First-principles data

Within r2SCAN+rVV10, a surface Zn atom (bonded to 3 O, and to O of the adsorbate; 1.3 Å below the adsorbate-free surface's top heavy atom; one of 2 alike) beside intact adsorbed CO2 on hydroxylated wurtzite ZnO(0001) (5.6 bridging OH/nm²) (coverage 0.92 × 10¹⁴ cm⁻²) (remark: the slab has an unscreened polarization field; a bond of the surface opens) is found to have a length of the shortest zinc–oxygen bond of 1.93 Å, a longest Zn–O bond length of 1.99 Å and a substrate–adsorbate bond distance d(Zn–O) of 2.00 Å.